GaN channel with an a-Ta0.6Al0.4O1.8N0.2 dielectric | r2SCAN (remark: a learned potential made the glass) | gate dielectric density: 5.79 g cm⁻³ | ε_inf (insulator): 3.58
monoclinic Ta2O5(100) with a trigonal MgCl2(0001) overlayer | r²SCAN+rVV10 with HSE06 band edges | barrier height for holes going from MgCl2 to Ta2O5: -0.246 eV | barrier height for electrons going from Ta2O5 to MgCl2: 2.07 eV
WC [I41md] | r2SCAN | shear modulus: 307 GPa | Young's modulus: 736 GPa [observed: WC (P-6m2): shear modulus = 270 GPa (298 K), Young's modulus = 690 GPa (297 K, approximate)]
R-3 Mo3Te4(10-11) on R-3c Al2O3(01-12) | r²SCAN+rVV10 | shortest interatomic distance across the interface: 2.44 angstrom | interface dipole potential: 0.163 eV
W6RuC7 [R3m] | r2SCAN | first-step mass gain due to Ni uptake: 109.4 %
P21/m Ta2Se3(10-1) on P-3m1 La2O3(0001) | r²SCAN+rVV10 | shortest interatomic distance across the interface: 1.97 angstrom | interface dipole potential: 1.01 eV
hexagonal LaGa2(10-12)/cubic NaBr(100) stack | r²SCAN+rVV10 | shortest interatomic distance across the interface: 2.97 angstrom | interface dipole potential: 0.990 eV
cubic CoAl(100)/cubic MgO(100) stack | r²SCAN+rVV10 (remark: this method failed a lab check: work of separation) | separation work: 1.55 J m-2
Ti3P [Cmcm] | PBEsol | shear modulus: 66 GPa | Young's modulus: 172 GPa
Sc(0001) coating on Sc2O3(110) (bixbyite type) | r²SCAN+rVV10 (remark: this method failed a lab check: a work of adhesion's change between two substrates) | ideal work of separation (W_sep): 1.99 J m-2 | work of adhesion W_ad (at most 2γ_metal): 1.99 J m-2 | θ_c: 71.0 deg
tetragonal CuBSe2(110) with a monoclinic Ga2O3(100) overlayer | r²SCAN+rVV10 with HSE06 band edges | barrier height for holes going from Ga2O3 to CuBSe2: -2.30 eV | barrier height for electrons going from CuBSe2 to Ga2O3: -0.479 eV
Tl2Ge2O7 [P41212] | HSE06 | computed energy gap: 1.93 eV